Calculated properties

Formula, Case, Functional, Remark, Result
"In-Ga-Zn oxide (amorphous, 3:1:1 metal atomic ratio)", "In atom (bonded to 5 O; 3.60 Å from the defect) at interstitial H (charge -1; as H on metal; nearest metals Zn at 1.6 Å, Zn at 1.7 Å, In at 2.6 Å, In at 2.7 Å and In at 3.5 Å)", DFT-r2SCAN, "not checked against measurements; a learned potential made the glass; usually not the lowest form at this charge; includes a lasting rearrangement of the glass; without the cell's charged background, about 0.2 eV higher per unit of positive charge; with the core hole its sign may differ", In 1s XPS binding energy shift (initial-state approximation) referenced to the mean of all In sites in the defect-free film 0.32 eV; initial-state indium 1s core-electron binding energy minus that of the same atom without the defect -0.04 eV
amorphous phase of InGaZnO4 (270 K/ps quench), "O atom (bonded to 1 In and 3 Zn; 3.86 Å from the defect) at an O vacancy holding one H (charge +1; as H on metal; the missing O was bonded to 1 In and 3 Zn; nearest metals Zn at 1.9 Å, Zn at 1.9 Å, Zn at 2.3 Å, In at 2.4 Å and Ga at 3.6 Å)", HSE06 on r²SCAN geometries, such values missed their lab check; a learned potential made the glass, nuclear quadrupole coupling constant C_Q of ¹⁷O 2.68 MHz
c-In2O3, "N–Ge defect pair (N_O–Ge_In), charge +3, spin 1/2, on the In site with 6 O at a mean 2.19 Å, about C1 symmetry, nucleus: Ge with 4 O at 1.84 to 1.93 Å and 1 N at 1.87 Å, part of the defect, 1.87 Å from the atom with the most spin", r²SCAN on HSE06 geometries, the isotropic part lacks core polarization, a_iso(⁷³Ge) 21.0 MHz; anisotropic ⁷³Ge hyperfine coupling constant b (A∥ = a + 2b) 0.57 MHz
N(CH3)2 on Al/Rh-terminated RhAl(110), -, rev-vdW-DF2, this method missed its lab check, "energy of formation from CH4(g), NH3(g) and H2(g) 1.35 eV"
"ZrCp(NMe2)3 adsorbed on bare cubic TaN(100), distorted", "coverage 0.65 per nm², intact", r²SCAN+rVV10, "the thin slab distorts; the surface is metastable, as it has a lower form", deformation energy of the surface 0.83 eV; deformation energy of the adsorbate 2.79 eV; interaction energy between the deformed adsorbate and the deformed surface -7.53 eV; non-local van der Waals contribution to the adsorption energy -1.36 eV
the reaction Mo(CH2CHCH2)Cp(CO)2* + H* → MoCp(CO)2* + CH3CHCH2* on Mo(110), -, harmonic transition-state theory on RPBE//rev-vdW-DF2, "only an estimate, as no saddle converged", "log10(kf/s⁻¹) at 200 °C, per site at unit coverages -2.3; log10(kf/s⁻¹) at 300 °C, per site at unit coverages 0.6; log10(kf/s⁻¹) at 400 °C, per site at unit coverages 2.7; log10(k_rev/s⁻¹) at 300 °C, per site at unit coverages -8.4"
monoclinic HfO2, "H–F defect pair (H_i–F_i), global-minimum configuration found for each charge state", DD-r²SCAN, not checked against measurements, "trace of the relaxation volume tensor for q = +1, EF at the VBM 1.4 Å3; relaxation volume for q = +1, EF at the CBM 2.6 Å3"
Co(C5H7O2)2 at the bare Cu(111) surface, 0.67 intact molecules per nm², rev-vdW-DF2, -, shortest Co_ads–Cu_surf bond distance 2.66 Å
t-Hf0.5Zr0.5O2:La (P42/nmc) with 6.25% La on the cation sublattice and 1.56% charge-compensating V_O on the O sublattice, "film constrained in plane to the (001) net of the polar phase, biaxially strained by -1%, own lowest-energy orientation, alloy modeled by one Hf15Zr15La2O63 SQS", r²SCAN+rVV10, -, average QTAIM atomic charge of La 2.14 e; average QTAIM atomic charge of Hf 2.73 e; average QTAIM atomic charge of Zr 2.69 e; average QTAIM atomic charge of O -1.36 e
"tin-doped monoclinic Hf0.5Zr0.5O2, S.G. P21/c, 6.25% cation-site doping, 3.12% of O sites vacant and uncompensated", "zero stress, one Hf15Zr15Sn2O62 special quasirandom structure (SQS)", DFT (LDA), not checked against measurements, relative energy with respect to the ferroelectric Pca2_1 phase -24.6 meV per formula unit
Ni adatom overlayer on Al/Ni-terminated NiAl(110), cell cross-section 0.94 nm^2, RPBE//rev-vdW-DF2, not checked against measurements; may include the slab's own magnetism; the program warned about an electronic state, "E_f per adsorbate at 22.4 nm⁻² (average, referenced to bulk Ni) 0.28 eV"
polar orthorhombic (Pca21) ZrO2 with Ti on 6.25% of the cation sites, "clamped to the polar phase's (111) plane at +2% biaxial strain, in its own lowest orientation, one quasi-random Zr30Ti2O64 cell", HSE06 on r²SCAN+rVV10 geometries, not checked against measurements, "highest occupied level relative to that of the polar Pca2_1 film, aligned at the anions 0.00 eV; lowest unoccupied level relative to that of the polar Pca21 film, aligned at the anions 0.00 eV"
amorphous In-Ga-Zn oxide (In:Ga:Zn = 3:1:2), "O atom (bonded to 1 In and 2 Ga at 1.83 to 2.16 Å), defect-free, quenched sample 7", LAK on r²SCAN geometries, such values missed their lab check; a learned potential made the glass, nuclear quadrupole coupling constant C_Q of ¹⁷O 5.01 MHz
H2S adsorbed on an α-cristobalite SiO2(101) slab carrying 4.9 NH2 per nm², 0.61 intact molecules per nm², r²SCAN+rVV10, "the surface is metastable, as it has a lower form", deformation energy of the surface 0.05 eV; deformation energy of the adsorbate 0.01 eV; interaction energy between the deformed adsorbate and the deformed surface -0.52 eV; non-local van der Waals contribution to the adsorption energy -0.13 eV; ΔZPE_ads 0.06 eV; largest harmonic wavenumber of the adsorbed species 2670 cm⁻¹
sodium–cobalt neutral-atom pair in isolation, "spin-polarized (unrestricted), lowest state found", scalar-relativistic Hartree-Fock, unlike r2SCAN's, net number of unpaired spins at a separation of 0.3 Å 2; net number of unpaired spins at a separation of 1.2 Å 2; net number of unpaired spins at a separation of 2 Å 4; net number of unpaired spins at a separation of 2.2 Å 4
GaH⁺ + F + 2e⁻ channel in electron ionization of gaseous GaHF, -, ωB97M-V//ωB97X-D3(BJ), not checked against measurements, reaction threshold energy from thermochemistry at 0 K 12.40 eV
CCN adsorbed on Si-terminated NiSi2(111), -, rev-vdW-DF2, -, adsorbate net charge from Bader charge analysis -1.91 e; work function shift on adsorption at 1 adsorbate per 1.15 nm² 0.14 eV; highest-frequency harmonic mode of the adsorbate 1832 cm⁻¹
amorphous MoO3 with 4.1 OH per nm² (a model of molybdenum's native oxide) versus amorphous HfO2 with 6.7 OH per nm², "initial uptake of MoO2Cl2 after the inhibitor 3-hexyne (100 Pa; a full layer wherever it stays), precursor at 10 Pa", transition-state theory on rev-vdW-DF2//r²SCAN+rVV10 (no better than guessing on published processes), "this method missed its lab check on sticking probabilities; first steps on ideal surfaces, not a film's selectivity; one patch of a glass that a learned potential made; the limits are for a further step that takes 1 s or no time; this approach missed its lab check on selectivity; uptake on oxidised Mo is rough", "lower bound on log₁₀(r_Mo,ox/r_HfO2) for oxidized Mo at 250 °C -7.1; lower bound on log₁₀(r_Mo,ox/r_HfO2) for oxidized Mo at 400 °C -6.4; lower bound on log₁₀(r_Mo,ox/r_HfO2) for oxidized Mo at 550 °C -5.6; upper limit of lg(R_Mo,ox/R_HfO2) at T = 250 °C -2.2; upper limit of lg(R_Mo,ox/R_HfO2) at T = 400 °C -2.6; upper limit of lg(R_Mo,ox/R_HfO2) at T = 550 °C -2.5"
wurtzite ZnO with Sc on 4.17% of the cation sites and compensating vacancies on 2.08% of the cation sites, "stress-free, one quasi-random Zn45Sc2O48 cell", DFT-r2SCAN, the same calculation in r2SCAN+rVV10 missed its lab check, high-frequency relative permittivity ε∞ perpendicular to c 4.21; ε∞ parallel to c 4.27
H absorbed interstitially just under the Si-terminated TaSi2(10-12) surface, "energetically most favourable site 2.15–4.3 Å into the slab, at 1.0 H atoms per square nanometre", rev-vdW-DF2, -, max. host atom displacement 0.27 Å; strain energy in the host matrix 0.25 eV
"(Mg, Si)-codoped w-AlN with Mg on 16.7% and Si on 16.7% of cation sites", "(0001)-oriented film at -1% biaxial strain, single Al32Mg8Si8N48 special quasirandom structure, monodomain", r²SCAN+rVV10, -, frozen-ion piezoelectric constant e33 -0.46 C/m²; internal-strain contribution to the piezoelectric constant e33 1.72 C/m²; clamped-ion elastic stiffness constant c33 487 GPa
the gas-phase reaction BH2(NHMe) → BH2 + NHMe, -, a collision-limit estimate on ωB97M-V//PBE0-D3(BJ), not checked against measurements, upper limit of log10 k∞ (k∞ in s⁻¹) at 200 °C -44.9; upper limit of log10 k∞ (k∞ in s⁻¹) at 300 °C -33.7; upper limit of log10 k∞ (k∞ in s⁻¹) at 400 °C -25.9
gas-phase reaction Ta((CH3)3CN)(N(CH3)2)3 + H2O → Ta((CH3)3CNH)(N(CH3)2)3(OH), -, ωB97X-D3(BJ), -, Hirshfeld charge of Ta in the first reactant 0.67 e; d(H–O) of the reacting bond in the second reactant 0.96 Å; BO_Mayer(H–O) of the reacting bond in reactant 2 1.00
"breakup of surface-bound CH2C(O)CHCC into an adsorbed CH2CCHCC fragment and one oxygen adatom on the scandium/silicon-terminated (010) face of ScSi (c the shortest axis, b the longest)", -, optB88-vdW//rev-vdW-DF2, the same calculation in rev-vdW-DF2 missed its lab check, activation energy (Ea) relative to the adsorbed reactant state 1.39 eV